DFT results

r2SCAN predicts that MnAl₃ [P6₃/mmc] has a density of 3.67 g/cm3, an energy relative to competing phases of 136 meV per atom, a cohesion energy of 3.59 eV/atom and a total DOS at the Fermi energy of 0.32 per eV per atom. Experiment gives MnAl3 (phase not stated) a density of 3.896 g/cm³ (X-ray). r²SCAN+rVV10 with HSE06 band edges predicts that K(110) on CeO2(111) (fluorite structure) has an electron injection barrier of 0.785 eV.